Simulation summary

Task: estimate the HSEsol result for the (100) surface plane of orthorhombic ordered Mg0.5Cd0.5S0.5Se0.5 (space group Pmn2_1) (thickness t = 6.2 Å).
Answer: ionization potential 6.57 eV

Q: What does DFT (r2SCAN) give for the (001) surface plane of cubic indium metal (space group P4_132) (thickness t = 6.0 Å) (remark: doubtful)?
A: The density of states within about 0.2 eV of the Fermi level is 0.405 states/eV per atom.

Task: estimate the r2SCAN+D3(BJ) result for the (100) surface plane of orthorhombic cesium gold germanide (Cs3AuGe4) (space group Pmmn) (thickness t = 14.2 Å) (remark: doubtful: it includes the strain energy of another functional's geometry).
Answer: surface energy 0.36 J/m²

Q: What does HSE12s give for the (10-10) surface plane of hexagonal magnesium indium arsenide (MgIn2As2) (space group P6_3/mmc) (thickness t = 10.5 Å)?
A: The computed band gap is 0.00 eV.